Simulation summary

crystal  symmetry  system  functional  remark  result
Sc4YAlN6  C2/m  -  r2SCAN  -  volume 11.5 Å³/atom
PtFeNi6  Fm-3m  -  EAM (force field)  -  volume 11.1 Å³/atom
Ba2HfZrO6  Fm-3m  at 3 GPa  r2SCAN  -  mean electron mass 0.50 m_e
Li2HfWO6  R3  on the lattice of Li2TiWO6  PBE  doubtful  hole mass (harmonic mean over directions) 2.177 m_e
alpha-GeTe  R3m  -1.6% biaxial strain in the (10-10) plane  PBE  -  lowest optical phonon at the zone centre (negative if imaginary) 94.84 cm⁻¹
W2Mo2S5Se3  P3m1  +2.4% biaxial strain in the (0001) plane  GFN1-xTB (tight binding)  doubtful: it relaxed to a cell whose proportions differ from the given one's by over 8%  computed smallest direct gap 0.584 eV
CaTi2O5  Pmmn  at 5 GPa  PBE  -  lattice constant a 3.632 Å; lattice constant b 11.49 Å; lattice constant c 4.722 Å; density 3.635 g/cm³; mean distance to the nearest neighbour 1.884 Å; shortest distance from Ti to its first shell of neighbours 1.721 Å
RbLiTa2O6  Fm-3m  at 10 GPa  PBEsol  -  lattice constant a 7.848 Å; density 7.562 g/cm³; mean distance to the nearest neighbour 2.125 Å; shortest distance from Li to its first shell of neighbours 2.775 Å; longest distance from Li to its first shell of neighbours 2.775 Å; change in volume -4.320 %